KCa2InBr6 (space group R3) was studied in r2SCAN meta-GGA, where its cell volume per atom equals 35 Å3/atom.

Within LDA (VWN), tetragonal intermetallic Sc4HfTiIn6 (space group #139) (+2.25% biaxial strain in the (001) plane) is found to have a density of states within about 0.4 eV of the Fermi energy of 0.937 states/eV per atom and a maximum spin magnetic moment on a single atom of 0.000 μB.

Within MACE-MPA-0 (machine-learned potential), trigonal barium yttrium selenide BaY2Se3 (space group #164) is found to have a bulk modulus B0 of 60 GPa.

Within r2SCAN meta-GGA, orthorhombic intermetallic Ag3Al5 (space group #38) is found to have a formation energy per atom of 0.0 eV atom⁻¹.

hexagonal TaZrCGe (space group #187) was studied in r2SCAN meta-GGA, where its intrinsic resistivity at 300 K equals 50 μΩ·cm.

Within PET-OMat-S (machine-learned potential), MgSc2Pd3 (space group P4/mmm) is found to have a single-crystal elastic constant C44 of 45.80 GPa, a Poisson's ratio (Voigt–Reuss–Hill average) of 0.351, a longitudinal sound velocity vl (polycrystalline) of 4.563 km s⁻¹, a transverse sound velocity vt of the polycrystalline aggregate of 2.184 km s⁻¹ and a Debye temperature ΘD from the average sound velocity of 281.0 K.

Within HSE06+D3, hexagonal YHAt2 (space group #194) (remark: without LO-TO splitting) is found to have a highest Γ-point phonon frequency of 846 cm^-1.

Within HSE06+D3(BJ), BrF3 (space group Cmc21) is found to have a calculated smallest direct gap of 4.628 eV.

Within DFT (PBEsol), Be2SeTe (space group I-42d) (+1.5% biaxial strain in the (100) plane) is found to have a cell volume per atom of 20 Å3/atom.

Within r2SCAN meta-GGA, tetragonal vanadium silicide V2Si (space group #140) is found to have a density of states within about 0.2 eV of the Fermi energy of 1.017 states/eV per atom.

SrTa2S4O2 (space group C2) was studied in DFT (PBEsol), where its me* equals 1.38 m0.

Within HSE06 hybrid DFT, triclinic CsTlCu2BrCl3 (space group #1) (remark: doubtful: it relaxed to a cell whose proportions differ from the given one's by over 8%) is found to have a cell volume per atom of 34 Å3/atom.

CaAgCuSi2 (space group F222) was studied in BEEF-vdW, where its calculated electronic band gap equals 0.0 eV.

Within AM05, ZrRuCoP2 (space group I-4m2) is found to have a density of states within about 0.2 eV of the Fermi energy of 0.430 states/eV per atom.

orthorhombic titanium gallium boride Ti2Ga3B (space group #44) was studied in r2SCAN+D3(BJ) (remark: doubtful: the cell and its end members may not have kept one structure), where its ΔE_mix vs. P6/mmm TiB2 and P6/mmm TiGa2 equals 307.2 meV atom⁻¹.

Within DFT (PBEsol), cubic titanium ruthenium iron germanide TiRuFeGe (space group #216) (+3% uniaxial strain along [001], other dimensions held) is found to have a lowest zone-center optical phonon frequency (negative if imaginary) of 204.6 cm^-1.

cubic intermetallic Pd3Zn (space group #221) (-1.5% biaxial strain in the (001) plane) was studied in r2SCAN meta-GGA, where its cell volume per atom equals 14 Å3/atom.

Within optB88-vdW, monoclinic InSbSeTe2 (space group #8) is found to have a calculated electronic band gap of 0.0 eV.

rhombohedral intermetallic Ta2PtGa3 (space group #166) was studied in PET-OMat-S (machine-learned potential), where its bulk modulus B0 equals 174 GPa.

Within PET-OMat-S (machine-learned potential), hexagonal scandium rhodium phosphide Sc6RhP2 (space group #189) is found to have a cell volume per atom of 19 Å3/atom.

rhombohedral indium gallium aluminum antimonide In3GaAlSb5 (space group #160) was studied in HSE06 hybrid DFT, where its formation energy per atom equals -0.2 eV atom⁻¹.

Within DD-PBE0, tetragonal gold aluminum selenide AuAlSe2 (space group #122) is found to have a calculated smallest direct gap of 0.909 eV.

Within r2SCAN+SOC, AgInSn2 (space group P4/mmm) (+4.5% shear strain between [100] and [001]) is found to have a density of states within about 0.2 eV of the Fermi energy of 0.387 states/eV per atom, a ⟨vF⟩ of 9.522 10⁵ m/s and a τ_shear of 0.218 GPa.

orthorhombic intermetallic Rh5Zn (space group #65) was studied in r2SCAN+SOC, where its formation energy per atom equals -0.1 eV atom⁻¹.